When the (101) facet of ordered CoGa0.8Al0.2 (space group P4/mmm) (8.3-Å-thick slab) is calculated with PBEsol, the mean NN distance is 2.402 angstrom, the separation of the film's two opposite outermost atomic planes is 7.734 angstrom and the minimum atomic pair distance r_min is 2.349 angstrom.

We ran BEEF-vdW on the (010) facet of Fe5As (space group Cmmm) (5.9-Å-thick slab) and found that its vacuum work function is 5.3 eV.

When ordered Sr0.5Ca0.5AuZn (space group P-3m1) is calculated with HSE06, the DOS within ~0.2 eV of EF is 0.461 states/eV per atom.

When the neutral point defect O_i in YGaI4 (space group C2/m) (36-atom supercell, elemental reference states) is calculated with SevenNet-0 (machine-learned potential) (remark: doubtful: it includes the strain energy of another functional's geometry), the defect formation energy is -2.2 eV.

We ran HSE06 on Sn5Ge4Si3 (space group Pm) and found that its calculated ε(lowest unoccupied) − ε(highest occupied) is 0.154 eV.

When the neutral point defect V_I in KMnSbI6 (space group P312) (27-atom simulation cell) is calculated with PBEsol, the maximum host-atom displacement Δr_max is 1.008 angstrom.

We ran PET-MAD-S 1.6 (machine-learned potential) on the (100) facet of NbRh (space group Pmma) (6.8-Å-thick slab) and found that its surface formation energy is 2.3 J m⁻².

We ran r2SCAN on WRuCu2Al6 (space group Amm2) and found that its V/N is 14 A^3/atom.

We ran optB88-vdW on IrPdCuGa (space group F-43m) and found that its DOS within ~0.2 eV of EF is 0.349 states/eV per atom and its mean Fermi speed is 5.680 10⁵ m/s.

When the neutral point defect Si_Ta in TaSiTe (space group P4/nmm) (24-atom simulation cell) is calculated with r2SCAN, the DOS within ~0.4 eV of EF is 0.380 states/eV per atom.

When the neutral point defect V_Br (2-fold site) in potassium tribromide (space group R-3m) (32-atom simulation cell) is calculated with PBEsol, the net spin magnetisation per cell is 0.925 Bohr magnetons and the maximum site-projected spin moment is 0.242 Bohr magnetons.

When the point defect Co_Cr in α-elemental chromium (12.5% Co doping) is calculated with PBEsol (remark: doubtful), the DOS within ~0.4 eV of EF is 0.756 states/eV per atom, the electron spin polarization in an energy window around EF is 20.10 %, the net spin magnetisation per cell is 2.674 Bohr magnetons and the maximum site-projected spin moment is 1.112 Bohr magnetons.